With DFT-r2SCAN, we obtain for Ca2N2I (C2/c) a computed band gap of 0.00 eV.
Calculations on the (001) surface of SrPdIn (Pnma) (16.9 Å film) with vdW-DF-cx (remark: doubtful: it includes the strain energy of another functional's geometry) yield a surface energy of 1.13 J/m2.
With DFT-PBEsol, we obtain for the (001) surface of Ba3SnCl2 (Immm) (13.7 Å film) a surface energy of 0.23 J/m2.
With DFT-HSE06, we obtain for RbNa2H3 (Immm) a computed band gap of 4.07 eV.
With PET-OMAD-S (machine-learned potential), we obtain for neutral antisite In on the As sublattice (site 2 of 2) in ordered In0.2Al0.8As0.4Sb0.6 (Cm) (30-atom cell, from the pure elements) a formation energy of 2.70 eV.
Calculations on the (0001) face of Ta4Nb3 (R-3m) (19.8 Å film) with DFT-HSE06 yield a work function of 3.98 eV.
Calculations on a Si substitutional on Sn (site 1 of 2) in ordered Sn0.5Ge0.5 (P-4m2) (1 in 16) with LAK (remark: doubtful: it includes the strain energy of another functional's geometry) yield a substitution energy of 0.24 eV.
Calculations on the (11-20) face of Hf3N4 (R-3m) (6.8 Å film) with DFT-PBEsol yield an electron affinity of 2.54 eV.